{"compound": "NiV3O6", "space_group": "R-3", "system": "(0001) surface", "method": "DFT (r2SCAN)", "work function [eV]": 3.88}